DFT results

When ordered Mg0.25Cd0.75O (space group Cmmm) (chemically ordered, P2/m) is calculated with N12, the relative energy E_rel (reference: Cmmm ordering) is 0.000 meV per atom. We ran GGA-PBEsol on calcium tin bismuth oxide (CaSnBi2O8) (space group Imm2) and found that its relative energy E_rel (reference: Cmmm ordering) is 39.79 meV per atom.